According to PBEsol+U, ordered Ba0.5Ca0.5Fe2O4 in No. 162 has a static dielectric constant ε0 of 18.9.

According to DFT (r2SCAN), SrIr2Ge2 in No. 139 has a median phonon energy weighted by contribution to the resistivity at 77 K of 11 meV.

According to HSE06 + SOC, Ag2PdO2 in No. 71 has a thermoelectric power of the undoped crystal at 600 K of -143 μV/K and a thermoelectric power of the undoped crystal at 900 K of -144 μV/K.

According to DFT (r2SCAN), Mn2InCr3Se8 in No. 166 has a largest phonon frequency in the Brillouin zone of 278 cm⁻¹, a frequency of the highest longitudinal optical (LO) mode at the Γ point of 275 cm⁻¹, a ⟨ωph⟩ of 165 cm⁻¹, a TD derived from the average phonon frequency of 316 K, a maximum phonon gap of 0 cm⁻¹ and a zero-point vibrational energy of 30.6 meV atom⁻¹.

According to r2SCAN+rVV10, YAsS4 in No. 2 (at 300 K) has an intragrain lattice thermal conductivity along a for a grain size of 100 nm of 2.6 W/m-K, an intragrain lattice thermal conductivity along b for a grain size of 100 nm of 1.9 W/m-K and a c-axis κph within one 100 nm crystallite of 0.65 W/m-K.

At the DFT (r2SCAN) level, HfP2S6 in P42/m (at 300 K) shows a frequency at which the normalised accumulated lattice thermal conductivity for 100 nm crystallites reaches 50% of 38 cm⁻¹ and a frequency at which the normalised accumulated lattice thermal conductivity for 100 nm crystallites reaches 90% of 194 cm⁻¹.

At the HSE06 + SOC level, Ba2Ca2Sb2S in No. 139 shows a σ/τ (undoped, 600 K) of 0.00074 ×10¹⁸ per Ω m s and a σ/τ (undoped, 900 K) of 0.023 ×10¹⁸ per Ω m s.

According to DFT (r2SCAN), Li2B10H10 in No. 181 has a largest phonon frequency in the Brillouin zone of 2605 cm⁻¹, a ⟨ωph⟩ of 966 cm⁻¹, a TD derived from the average phonon frequency of 1854 K, a maximum phonon gap of 1426 cm⁻¹, a zero-point vibrational energy of 179.7 meV atom⁻¹ and a heat capacity per unit mass at constant volume and 298 K of 1.63 J g⁻¹ K⁻¹.

At the r2SCAN + SOC level, Ag2CuAsO4 in No. 1 (remark: The undoped crystal's own electrons and holes change the coefficient by 10 μV/K or more up to 10¹⁸ per cm³ at 300 K, up to 10²⁰ at 600 K and up to 10²¹ at 900 K, and the second set's often at heavier doping and lower temperature too. Those values, of which some even have their sign reversed, hang on the gap, and on giving electrons and holes the same relaxation time. r2SCAN usually makes a gap too narrow. HSE06 gives these bands a gap of 1.07 eV) shows a S_undoped(300 K) with DOS scattering of -558 μV/K, a S_undoped(600 K) with DOS scattering of -335 μV/K and a S_undoped(900 K) with DOS scattering of -256 μV/K.

According to DFT (r2SCAN), Sn2OF5 in No. 12 has a Frohlich constant for electrons of 3.82, a polaron binding energy E_pol (electron) of 156 meV, an e⁻ polaron eff. mass of 1.2 mₑ, a Fröhlich α (holes) of 8.70 and a mean energy of the longitudinal polar phonons of 39 meV.

At the HSE06 + SOC level, free carriers (electrons) in La2BiO5 in No. 14 shows a Seebeck coefficient S at T = 600 K and doping concentration 1e+18 cm⁻³ of -7 μV/K, a Seebeck coefficient S at T = 600 K and doping concentration 1e+19 cm⁻³ of -25 μV/K, a Seebeck coefficient S at T = 600 K and doping concentration 1e+20 cm⁻³ of -139 μV/K and a Seebeck coefficient S at T = 600 K and doping concentration 1e+21 cm⁻³ of -63 μV/K.

At the DFT (r2SCAN) level, La2Ta2O7F2 in No. 12 (at 600 K) shows an intragrain lattice thermal conductivity along a for a grain size of 100 nm of 1.9 W/m-K, an intragrain lattice thermal conductivity along b for a grain size of 100 nm of 4.4 W/m-K and a c-axis κph within one 100 nm crystallite of 2.0 W/m-K.

At the DFT (r2SCAN) level, YPtGa in No. 62 shows an Y RMS displacement per axis at 0 K of 0.040 angstrom, a Pt RMS displacement per axis at 0 K of 0.033 angstrom and a Ga RMS displacement per axis at 0 K of 0.043 angstrom.

At the DFT (r2SCAN) level, BaSn2O3 in No. 63 shows a vibrational free energy at 50 K of 43 meV atom⁻¹, a vibrational free energy at 100 K of 39 meV atom⁻¹, a vibrational free energy at 200 K of 20 meV atom⁻¹, a vibrational free energy at 298 K of -8 meV atom⁻¹, a vibrational free energy at 600 K of -134 meV atom⁻¹ and a vibrational free energy at 1000 K of -359 meV atom⁻¹.

At the DFT (r2SCAN) level, orthorhombic FeTe2 (remark: without LO-TO splitting) shows a highest phonon wavenumber at q = 0 (without LO–TO splitting) of 270 cm⁻¹.

At the r2SCAN+rVV10 level, SnP2Se6 in R3 (at 300 K) shows a median speed of heat-carrying phonons along the lowest-κ direction of 1.1 km s⁻¹ and a median relaxation time of heat-carrying phonons along the lowest-κ direction of 28 ps.